First-principles data

## the third transition state in the aqueous cleavage of the Si-Si bond of SiH(OH)2-SiH3 (a cluster model of silicon) by OH⁻, 3 further explicit waters, etchant at 1 mol/L, associative path; at this point: H transfer
ωB97M-V/SMD//B3LYP-D4 results
IAO partial charge of the central Si: 1.64 e
IAO partial charge of the leaving silicon atom: -0.04 e

## NiCl2 (10-14), reaction Ni* + DME(g) → Ni(DME)* (DME = 1,2-dimethoxyethane) at a top Ni atom (originally bonded to 5 Cl), lateral cell area of 1.44 nm²
rev-vdW-DF2//r2SCAN+rVV10 results
remark: not checked against measurements
ΔE of ligand uptake: -0.95 eV

## Ta(NMe2)5 adsorbed on bare bixbyite In2O3(111), undissociated, 0.56 molecules/nm²
HSE06-D3//r2SCAN+rVV10 results
remark: not checked against measurements; partly dissociated, with a bond stretched by over 18%
adsorbate binding energy Eb (more negative = stronger binding): -2.24 eV

## M-phase (P21/c) Hf0.5Zr0.5O2 (-101) film with 8 layers of metal ions and vacuum on both sides, ordering: alternating Hf/Zr planes, surface substitution: O → 2 Cl, substitutions per face per cell: 1, cell area: 35 Å²
r2SCAN+rVV10 results
remark: not checked against measurements
surface relaxation of the metal-layer spacing d_1,2 compared with the bulk crystal (first layer outermost, mean of both surfaces): -5.2 %
surface relaxation of the metal-layer spacing d_2,3 compared with the bulk crystal (first layer outermost, mean of both surfaces): 4.0 %
surface relaxation of the metal-layer spacing d_3,4 compared with the bulk crystal (first layer outermost, mean of both surfaces): 0.2 %
surface relaxation of the metal-layer spacing d_4,5 compared with the bulk crystal (first layer outermost, mean of both surfaces): 0.4 %

## gas-phase dissociative ionization e⁻ + InMe(NiPr2) → In(NiPr2) + CH3⁺ + 2 e⁻
PBE0-D3(BJ)//ωB97X-D3(BJ) results
remark: not checked against measurements
Eth (thermochemical, 0 K): 10.73 eV

## a stack of MoS2, MoS2 and WS2 (bottom to top) in AbA BaB CbC stacking, sites lettered from the bottom, anions in capitals, strained to a common lattice
r2SCAN+rVV10 results
remark: not checked against measurements
electron transfer into layer 2 from the underlying layer 1: -0.05 ×10¹² cm⁻²
electron transfer into layer 3 from the underlying layer 2: -2.61 ×10¹² cm⁻²

## loss of H from cyclo[C(CH(CH2)2)CHCC(CH3)(O)CHCH]* to the surface, giving cyclo[C(CH(CH2)2)CCHC(CH3)(O)CCH]* + H*, on Ru(10-15)
harmonic transition-state theory on rev-vdW-DF2 results
remark: this method missed its lab check on barriers
log10 kf(200 °C) in s⁻¹: 6.4
log10 kf(300 °C) in s⁻¹: 7.6
log10 kf(400 °C) in s⁻¹: 8.5
log10 kb (s⁻¹ per site, unit coverages) at 300 °C: 6.1

## the reaction Si(CH3)2(OC(CF3)(CHC(CF3)(O)))* → hfac* + Si(CH3)2* on Ir(111), hfac: hexafluoroacetylacetonate
RPBE//rev-vdW-DF2 results
remark: not checked against measurements
reaction energy at infinite separation of the adsorbed species: 0.18 eV

## isolated neutral Ca–Y atom pair, pair energy minus the sum of the isolated-atom energies, lowest state found
scalar-relativistic Hartree-Fock results
remark: not checked against measurements
interaction potential at an internuclear distance of 0.6 Å: 820.0 eV
interaction potential at an internuclear distance of 0.7 Å: 513.7 eV
interaction potential at an internuclear distance of 0.8 Å: 330.5 eV
interaction potential at an internuclear distance of 0.9 Å: 214.9 eV
interaction potential at an internuclear distance of 1 Å: 143.4 eV
interaction potential at an internuclear distance of 1.1 Å: 97.67 eV

## an isolated pair of neutral Cu and Br atoms, lowest electronic state found, head-on collision, by centre-of-mass energy
scalar-relativistic LDA results
remark: not checked against measurements
distance of closest approach at 1000 eV: 0.580 Å
distance of closest approach at 3000 eV: 0.4037 Å

## Si(OH)F2–OSi(OH)3 + H3O⁺(aq) (Si–O acid hydrolysis, SiO2 cluster model), plus 3 explicit H2O, etchant conc. 1 M, proceeding associatively
PBE0-D3(BJ)/SMD//B3LYP-D4 results
remark: this method missed its lab check; probably too high, as the hydronium must stay beside the bond
Gibbs free energy of association of the separated reactants into the reactant complex at 25 °C: 16.3 kJ/mol
ΔG of TS1 for Si-O bond formation at 25 °C with respect to the separate reactants: 52.6 kJ/mol
ΔG of the first intermediate (adduct) vs. separated reactants at 25 °C: 44.7 kJ/mol
Gibbs free energy of the second transition state (H transfer) relative to the separated reactants at 25 °C: 73.3 kJ/mol
G(INT2, adduct) − G(separated reactants) at 25 °C: 71.2 kJ/mol
free energy of the H-transfer transition state TS3 relative to the isolated reactants at 25 °C: 71.9 kJ/mol

## Zr-substituted ZnO (P63mc, Zn-site dopant fraction 2.08%, dopant density 8.8×10²⁰ cm⁻³), non-SOC calculation, ordered array of neutral impurities, host at its undoped r2SCAN lattice constants
r2SCAN results
remark: not checked against measurements
number of conduction electrons per impurity atom: 2

## adsorbate-free Si0.5Ge0.5(001)-(2×1) with its in-plane lattice constrained to that of Si (−2.0%), reaction PH3(g) → PH2* + H* (dissociative adsorption) at the two atoms of one dimer (bare Ge and bare Ge), 2.36 nm² slab cell
transition-state theory on HSE06-D3(BJ)//r2SCAN+rVV10 results
remark: r2SCAN+rVV10 missed its lab check on barriers; one random arrangement of the alloy; the adsorbed state is at another site
log10 of the rate constant in s⁻¹ from the adsorbed state at 400 °C: 3.1
log10 of the rate constant in s⁻¹ from the adsorbed state at 600 °C: 5.2
log10 of the rate constant in s⁻¹ from the adsorbed state at 800 °C: 6.6
log10 of the rate constant in s⁻¹ from the adsorbed state at 1000 °C: 7.6

## isolated neutral Be–Cr atom pair, most stable electronic state found
scalar-relativistic r2SCAN results
energy gap between the two lowest electronic configurations found at 0.07 Å: 0.17 eV
energy gap between the two lowest electronic configurations found at 0.1 Å: 0.19 eV
energy gap between the two lowest electronic configurations found at 0.125 Å: 0.09 eV
energy gap between the two lowest electronic configurations found at 0.15 Å: 0.61 eV
energy gap between the two lowest electronic configurations found at 1 Å: 0.67 eV
energy gap between the two lowest electronic configurations found at 1.1 Å: 0.06 eV

## hydroxylated anatase TiO2(001) (4.7 terminal OH per nm²) with adsorbed HCl, undissociated, 0.78 molecules/nm²
rev-vdW-DF2//r2SCAN+rVV10 results
remark: not checked against measurements; the real surface's reconstruction is left out
adsorbate binding energy Eb (more negative = stronger binding): -0.49 eV

## SiH4/GaN(0001) with OH and H2O on the top-layer Ga atoms in a 3:1 ratio, coverage 0.95 per nm², reacted: split into SiOH4 (with OH from the surface, unbound) and H (on Ga), 1 Si-H bond opened
rev-vdW-DF2//r2SCAN+rVV10 results
remark: not checked against measurements; the slab has an unscreened polarization field; the surface is metastable, as it has a lower form; other products may be lower
energy change on reactive adsorption of the gas-phase molecule (negative if exothermic): -0.72 eV